Computed values

| formula | system | theory | remark | result |
|---|---|---|---|---|
| pristine m-HfO₂(-111) | ordered monolayer of the phosphonic acid C18H39O3P (R-PO(OH)2 → RPO3H* + H*, R = octadecyl, H* on a surface anion), 2.29 molecules per nm², 1 per cell | r2SCAN+rVV10 on rev-vdW-DF2 geometries | this kind of calculation missed its lab check; such changes were mostly too negative; protons moved, so the layer isn't quite the equation's product | vacuum level shift ΔE_vac on coating, excluding band bending -1.24 eV |
| bare α-Al2O3(0001) | ordered monolayer of the carboxylic acid C13H23F3O2 (R-COOH → RCOO* + H*, R = 12,12,12-trifluorododecyl, H* on a surface anion), 3.83 molecules per nm², 3 per cell | BEEF-vdW on rev-vdW-DF2 geometries | this kind of calculation missed its lab check; such changes were mostly too negative; includes a rearrangement of the surface; a surface atom has sunk, which raises the work function, and another form may be as low | vacuum level shift ΔE_vac on coating, excluding band bending 1.78 eV |
| pristine (111) facet of Cu | ordered monolayer of the carboxylic acid C13H10O2 (R-COOH → RCOO* + ½ H2, R = biphenyl-4-yl), 5.21 molecules per nm², 2 per cell | BEEF-vdW on rev-vdW-DF2 geometries | this kind of calculation missed its lab check; such changes were mostly too negative | work function change upon coating -1.62 eV |
| bare W(110) | ordered monolayer of the carboxylic acid C19H38O2 (R-COOH → RCOO* + ½ H2, R = octadecyl), 4.04 molecules per nm², 2 per cell | optB88-vdW on rev-vdW-DF2 geometries | this kind of calculation missed its lab check; such changes were mostly too negative; noisy by about 0.05 eV | work function change upon coating -1.96 eV |
| pristine m-ZrO₂(-111) | ordered monolayer of the thiol C8H18S (R-SH → RS* + H*, R = octyl, H* on a surface anion), 2.25 molecules per nm², 1 per cell | rev-vdW-DF2 | this kind of calculation missed its lab check; such changes were mostly too negative | vacuum level shift ΔE_vac on coating, excluding band bending -0.76 eV |
| bare Ru(0001) | ordered monolayer of the amine C6H7N (R-NH2 → RNH2*, R = phenyl), 4.54 molecules per nm², 2 per cell | r2SCAN+rVV10 on rev-vdW-DF2 geometries | this kind of calculation missed its lab check; such changes were mostly too negative; not every molecule is bonded to the surface | work function change upon coating -1.45 eV |
| bare rutile TiO2(110) | ordered monolayer of the thiol C18H38S (R-SH → RS* + H*, R = octadecyl, H* on a surface anion), 2.61 molecules per nm², 1 per cell | optB88-vdW on rev-vdW-DF2 geometries | this kind of calculation missed its lab check; sensitive to the slab's thickness; such changes were mostly too negative | vacuum level shift ΔE_vac on coating, excluding band bending -0.73 eV |
| pristine (110) facet of Mo | ordered monolayer of the thiol C2H6S (R-SH → RS* + ½ H2, R = ethyl), 4.77 molecules per nm², 1 per cell | optB88-vdW on rev-vdW-DF2 geometries | this kind of calculation missed its lab check; such changes were mostly too negative; noisy by about 0.05 eV | work function change upon coating -2.04 eV |
| pristine (111) facet of Au | ordered monolayer of the thiol C12H26S (R-SH → RS* + ½ H2, R = dodecyl), 5.49 molecules per nm², 2 per cell | optB88-vdW on rev-vdW-DF2 geometries | this kind of calculation missed its lab check; without the metal adatoms that real thiolates bind; such changes were mostly too negative; noisy by about 0.05 eV; without the herringbone reconstruction | work function change upon coating -1.08 eV |